First-principles data

A Hf-for-Zn substitution (Hf_Zn) in tetragonal copper zinc tin sulfide (Cu2ZnSnS4) in I-4, #82 (1/5 substitution) was studied in DSH (remark: doubtful), where its calculated largest energy gap near the Fermi level equals 1.229 eV.